formula & space group & case & experiment & method & remark & result \\
\hline
Hf6TiC5N2 & Cm & neutral hafnium-site vacancy (site 1 of 6), 42-atom cell & - & N12 & doubtful: the average over energy may be far from the value at the Fermi level itself, and can even change the other way & density of states within about 0.4 eV of the Fermi level 0.164 states/eV per atom \\
Y6AsBi5 & C2/m & - & - & r2SCAN & - & density of states within about 0.4 eV of the Fermi level 0.129 states/eV per atom \\
Cr2Rh9Co & P4/mmm & nickel on the cobalt site, 1 in 4 & - & r2SCAN & doubtful & density of states within about 0.4 eV of the Fermi level 1.062 states/eV per atom; spin polarisation near the Fermi level 22.30 %; net spin moment of the cell 19.04 μB; largest spin moment on one atom 2.638 μB \\
Ba2MgAu4Si3 & P-4m2 & neutral Mg-on-Si antisite (4-fold site), 40-atom cell & - & PBEsol & - & density of states within about 0.4 eV of the Fermi level 0.452 states/eV per atom \\
MoCo2Cu & I4/mmm & - & - & r2SCAN & - & density of states within about 0.4 eV of the Fermi level 0.675 states/eV per atom; shear modulus (Hill average) 107.3 GPa; Young's modulus (Hill average) 282.9 GPa; elastic constant C11 336.9 GPa; elastic constant C12 210.7 GPa; elastic constant C13 221.3 GPa \\
HfTiNi2Cu2In2 & P-4m2 & thallium on the indium site (site 1 of 2), 1 in 8 & - & r2SCAN+SOC & - & density of states within about 0.4 eV of the Fermi level 0.452 states/eV per atom \\
AlB2-type CrB2 & - & rhenium on the chromium site, 1 in 8 & - & PBEsol & - & density of states within about 0.4 eV of the Fermi level 0.656 states/eV per atom; spin polarisation near the Fermi level 44.04 %; net spin moment of the cell 7.902 μB; largest spin moment on one atom 1.110 μB \\
SrY3Zn4 & P4/mmm & barium on the strontium site, 1 in 4 & - & HISS & - & density of states within about 0.4 eV of the Fermi level 0.560 states/eV per atom \\
Zr2Al2Si2C5 & R-3m & - & - & PBEsol & - & density of states within about 0.4 eV of the Fermi level 0.141 states/eV per atom; shear modulus (Hill average) 132.0 GPa; Young's modulus (Hill average) 324.4 GPa; elastic constant C11 391.6 GPa; elastic constant C12 152.6 GPa; elastic constant C13 107.8 GPa \\
AlB2 & P6/mmm & phosphorus on the boron site, 1 in 48 & - & HSE06 & - & density of states within about 0.4 eV of the Fermi level 0.118 states/eV per atom \\
ScPt12Sn3 & P4/mmm & neutral interstitial hydrogen, 32-atom cell & - & PBEsol & - & density of states within about 0.4 eV of the Fermi level 0.360 states/eV per atom \\
β-WP2 & - & copper on the tungsten site, 1 in 12 & - & r2SCAN+SOC & - & density of states within about 0.4 eV of the Fermi level 0.198 states/eV per atom \\
SrCaNb2O6 & I-42m & Mg substituting for Ca, 1 in 4 & - & HSE06 & - & density of states within about 0.4 eV of the Fermi level 0.252 states/eV per atom \\
CoPd & P-6m2 & - & CoPd (phase not stated): ordered moment = 1.97 μB (for Co, neutron diffraction) & HISS & doubtful: the run may have ended in a false, metastable or unconverged electronic or spin state & density of states within about 0.4 eV of the Fermi level 0.428 states/eV per atom; spin polarisation near the Fermi level -54.74 %; largest spin moment on one atom 2.427 μB \\
ordered Ta0.25Nb0.75Al3 & P2/m & - & - & PBEsol & - & density of states within about 0.4 eV of the Fermi level 0.176 states/eV per atom \\
Ir7Al & Fm-3m & tin on the aluminum site, 1 in 4 & - & mBEEF & - & density of states within about 0.4 eV of the Fermi level 0.808 states/eV per atom \\
K3TiTa2O9 & P-3m1 & neutral titanium-on-tantalum antisite, 30-atom cell & - & HSE06 & - & density of states within about 0.4 eV of the Fermi level 0.370 states/eV per atom \\
D022 VPt3 & I4/mmm & cadmium on the vanadium site, 1 in 8 & - & PBEsol & - & density of states within about 0.4 eV of the Fermi level 0.934 states/eV per atom \\
MnZnSnSe4 & Imma & neutral Se interstitial, 28-atom cell & - & HSE06 & - & density of states within about 0.4 eV of the Fermi level 0.108 states/eV per atom; spin polarisation near the Fermi level 41.36 %; net spin moment of the cell 19.54 μB; largest spin moment on one atom 4.526 μB \\
La6P5S & C2/m & hafnium on the lanthanum site (site 2 of 2), 1 in 18 & - & HSE06 & doubtful & density of states within about 0.4 eV of the Fermi level 0.199 states/eV per atom \\
Hf3VN4 & R-3m & tungsten on the hafnium site (site 1 of 3), 5.56% W & - & PBEsol & - & density of states within about 0.4 eV of the Fermi level 0.447 states/eV per atom \\
Ag3AuCu2Ga4 & Amm2 & - & - & LDA & - & density of states within about 0.4 eV of the Fermi level 0.294 states/eV per atom \\
GaSbSe2Te & P3m1 & - & - & HSE06+D3(BJ) & - & density of states within about 0.4 eV of the Fermi level 0.082 states/eV per atom \\
Pt3PdCo2Si6 & Pmm2 & - & - & r2SCAN & - & density of states within about 0.4 eV of the Fermi level 0.271 states/eV per atom; shear modulus (Hill average) 82.66 GPa; Young's modulus (Hill average) 217.1 GPa; Poisson's ratio (Hill average) 0.313; longitudinal speed of sound in a polycrystal 5.465 km/s; transverse speed of sound in a polycrystal 2.850 km/s \\
Sn5SiGe6 & P1 & Bi substituting for Sn (next to 3 Ge and 1 Sn), 1 in 10 & - & r2SCAN+SOC & - & density of states within about 0.4 eV of the Fermi level 0.161 states/eV per atom \\
ZrTiNb2N4 & P3m1 & neutral titanium-on-zirconium antisite, 32-atom cell & - & r2SCAN & - & density of states within about 0.4 eV of the Fermi level 0.325 states/eV per atom \\
ZrTiNi2Ge4 & P4mm & bismuth on the germanium site (site 1 of 3), 1 in 16 & - & BEEF-vdW & - & density of states within about 0.4 eV of the Fermi level 0.689 states/eV per atom \\
AgCu2Al2 & P4/mbm & neutral copper-site vacancy, 40-atom cell & - & HSE06 & - & density of states within about 0.4 eV of the Fermi level 0.200 states/eV per atom \\
AgSn2InTe4 & P2/m & neutral silver self-interstitial, 32-atom cell & - & HSE06 & - & density of states within about 0.4 eV of the Fermi level 0.305 states/eV per atom \\
Pd2Al & Pnma & antimony on the palladium site (site 2 of 2), 1 in 16 & - & r2SCAN-L & - & density of states within about 0.4 eV of the Fermi level 0.273 states/eV per atom \\
Ag3AsO4 & P-43n & tantalum on the arsenic site, 25% Ta & - & HSEsol & - & density of states within about 0.4 eV of the Fermi level 0.003 states/eV per atom \\
FePd4Ni3 & C2/m & - & - & PBEsol & - & density of states within about 0.4 eV of the Fermi level 1.264 states/eV per atom; spin polarisation near the Fermi level -47.95 %; largest spin moment on one atom 3.110 μB \\